Simulation summary

We ran HSE06-D3(BJ)//r²SCAN+rVV10 with a ωB97M-V cluster correction on the reaction AlCl3(g) → AlCl2* + Cl* (dissociative adsorption) at two bonded surface atoms (bare Si and bare Si) on otherwise H-covered Si(110) (1.25 nm² cell) (remark: not checked against measurements) and found that its energy change on going from the separated reactants to the product is -2.20 eV.

When Mo(110): cyclo[CCHCH(O)CHCHCH]* → cyclo[CCCH(O)CHCHCH]* + H* is calculated with RPBE//rev-vdW-DF2 (remark: not checked against measurements), the ΔE_r (each adsorbed species calculated separately) is -0.04 eV.

When Ti(CH3)Br3 on the γ-TiAl(110) surface terminated by Al is calculated with rev-vdW-DF2, the net atoms-in-molecules (AIM) charge of the adsorbate is -1.63 e, the work function change upon adsorption at one adsorbate per 1.37 nm² is 0.23 eV and the ω_max of the adsorbate (harmonic) is 3008 cm⁻¹.

We ran ωB97X-D3(BJ) on gaseous SeCl(OMe) (name: chloro(methoxo)selenium) and found that its Hirshfeld charge of the selenium atom is 0.20 e, its Hirshfeld charge of the chlorine atom is -0.12 e and its Hirshfeld charge on the methoxy ligand is -0.09 e.

When gaseous Mo(PH3) (name: (phosphine)molybdenum) is calculated with binary-encounter-Bethe (BEB) theory on Hartree-Fock orbitals with an ωB97M-V threshold (remark: not checked against measurements; Hartree-Fock's electronic state may differ from DFT's; a species has a lower, rearranged form), the total electron-impact ionization cross section Q_ion(8 eV) is 1.25 Å², the total electron-impact ionization cross section Q_ion(10 eV) is 2.30 Å², the total electron-impact ionization cross section Q_ion(12 eV) is 3.47 Å², the total electron-impact ionization cross section Q_ion(15 eV) is 5.07 Å², the total electron-impact ionization cross section Q_ion(20 eV) is 7.48 Å² and the total electron-impact ionization cross section Q_ion(30 eV) is 10.1 Å².

We ran LAK on r²SCAN geometries on an O atom (bonded to 1 In, 1 Ga and 1 Zn; 3.89 Å from the defect) at interstitial H (charge -1; as H on metal; nearest metals Zn at 1.7 Å, In at 1.8 Å, Zn at 2.9 Å, Ga at 3.2 Å and In at 3.4 Å) in a-InGaZnO4 (cooling rate 270 K/ps) (remark: such values missed their lab check; a learned potential made the glass; usually not the lowest form at this charge; includes a lasting rearrangement of the glass; the sign means little, as η is near 1) and found that its ¹⁷O quadrupolar coupling constant C_Q is -4.65 MHz.

We ran r²SCAN-D4/SMD//B3LYP-D4 on F⁻ attack on a Si(SiH3)2(OH)-GeH3 cluster representing SiGe with Si–Ge bond rupture in aqueous medium (explicit solvation by 3 further H2O, 1 mol dm⁻³ etchant, direct mechanism involving no adduct, as an alternative to the lowest route found) (remark: this method missed its lab check; ωB97M-V's barriers for Ge and SiGe are far above those from measured etch rates) and found that its activation free energy at 25 °C (largest rise from the reactants or any earlier minimum) is 55.8 kJ mol⁻¹.

When an isolated pair of neutral Br and Hg atoms (lowest electronic state found, the interaction energy over the bare nuclei's repulsion) is calculated with scalar-relativistic r²SCAN (remark: not checked against measurements), the screening function Φ(R = 0.8 Å) is 0.0123, the screening function Φ(R = 0.9 Å) is 0.00854, the screening function Φ(R = 1 Å) is 0.00589, the screening function Φ(R = 1.1 Å) is 0.00409, the screening function Φ(R = 1.2 Å) is 0.00286 and the screening function Φ(R = 1.3 Å) is 0.00200.